compound; symmetry; method; remark; result
RbSnInBr2Cl4; C2; PET-MAD-S 1.6 (machine-learned potential); doubtful: it relaxed to a cell whose proportions differ from the given one's by over 8%; "frequency of the highest optical mode at Γ in the computed cell 243.5 1/cm; enthalpy of mixing ΔH_mix from the P312 end members RbSnInCl6 and RbSnInBr6 -5.237 meV atom⁻¹"
monoclinic AlInSe2; Cm, No. 8; MACE-MPA-0 (machine-learned potential); -; frequency of the highest optical mode at Γ in the computed cell 308.5 1/cm